## HfVSi [P6̄2m, #189]
DFT-LDA results
DOS within ~0.2 eV of E_F: 1.168 states/eV per atom
electron spin polarization in an energy window around E_F: 29.29 %
largest on-site spin moment: 0.362 μB

## La₂Rh₃Zn [R3̄m, #166]
vdW-DF3-opt1 results
DOS within ~0.2 eV of E_F: 0.507 states/eV per atom

## Zr₂S₂SeTe [Cm, #8]
DFT-LDA results
DOS within ~0.2 eV of E_F: 0.122 states/eV per atom

## Zr₂Nb₂Si₃ [C2/m, #12]
DFT (PBEsol) results
DOS within ~0.2 eV of E_F: 0.446 states/eV per atom
shear modulus (VRH average): 69.27 GPa
VRH-averaged elastic modulus E: 179.1 GPa
Poisson's ratio ν_H in the Hill approximation: 0.293
polycrystalline longitudinal sound velocity: 6.227 km s⁻¹
polycrystalline transverse sound velocity: 3.371 km s⁻¹

## Sc₄W₃S [Cmmm, #65]
r²SCAN+D3(BJ) results
DOS within ~0.2 eV of E_F: 0.683 states/eV per atom

## CoNiW₂P₄ [P3̄m1, #164]
DFT-LDA results
DOS within ~0.2 eV of E_F: 0.309 states/eV per atom

## IrPt [I4₁/amd, #141]
rev-vdW-DF2 results
DOS within ~0.2 eV of E_F: 1.169 states/eV per atom
avg. Fermi velocity v_F: 4.448 10⁵ m/s

## RuCuP [F-43m]
SCAN results
DOS within ~0.2 eV of E_F: 0.476 states/eV per atom
avg. Fermi velocity v_F: 6.381 10⁵ m/s

## Sc₃Sb₂Te [P3̄m1, #164], on the lattice of Y3Sb2Te
DFT (r2SCAN) results
DOS within ~0.2 eV of E_F: 0.468 states/eV per atom
shear modulus (VRH average): 26.48 GPa
VRH-averaged elastic modulus E: 62.72 GPa
c11: 70.16 GPa
c12: 16.14 GPa
c13: 14.22 GPa

## ScMn2Ge4 [I4/mmm]
r²SCAN+rVV10 results
DOS within ~0.2 eV of E_F: 0.459 states/eV per atom
electron spin polarization in an energy window around E_F: -19.34 %
largest on-site spin moment: 3.549 μB

## Pb7Si [P-4m2]
LAK results
remark: doubtful
DOS within ~0.2 eV of E_F: 0.297 states/eV per atom

## PtAg₃Cu₄ [Pmm2, #25], +1.5% biaxial strain in the (100) plane, other dimensions held
DFT (PBEsol) results
DOS within ~0.2 eV of E_F: 0.250 states/eV per atom
elastic strain energy: 5.640 meV atom⁻¹
mean in-plane normal stress in the tension-positive convention: 4.518 GPa

## Zr5TaGe4 [P4/m], -1% biaxial strain in the (001) plane
DFT (r2SCAN) results
remark: doubtful: the k-mesh, or the interpolation on it, may be too coarse
DOS within ~0.2 eV of E_F: 0.631 states/eV per atom

## Pd2Si [P-62m], -1% biaxial strain in the (10-10) plane
hybrid DFT (HSE06) results
DOS within ~0.2 eV of E_F: 0.162 states/eV per atom
elastic strain energy: 1.611 meV atom⁻¹
mean in-plane normal stress in the tension-positive convention: -1.935 GPa

## Mn₂FePb [P4/mmm, #123]
PBEsol+SOC results
DOS within ~0.2 eV of E_F: 0.803 states/eV per atom
largest on-site spin moment: 2.885 μB
magnitude of the largest atomic orbital magnetic moment: 0.058 μB

## YbSb₂O₄I [P4/mmm, #123]
DFT (r2SCAN) results
remark: doubtful: two programs disagree under PBEsol
DOS within ~0.2 eV of E_F: 0.309 states/eV per atom